Simulation summary

Compound; Space group; System; Theory; Quadrupole coupling eQVzz/h of ⁶⁹Ga [MHz]; Field-gradient asymmetry η; Net spin on the atom (in its Voronoi cell) [electrons]; Net s spin on the atom (in its PAW sphere) [electrons]; Net p spin on the atom (in its PAW sphere) [electrons]
wurtzite GaN; P6₃mc; Mn at the Ga position neighboring Mg at the Ga position (Mn_{Ga}–Mg_{Ga}), charge -1, spin 2, about Cs symmetry, nucleus: Ga with 4 N at 1.95 to 1.96 Å, 3.17 Å from the atom with the most spin, mean of 2 alike; HSE06 hybrid DFT; 2.32; 0.34; 0.003; 0.002; 0.001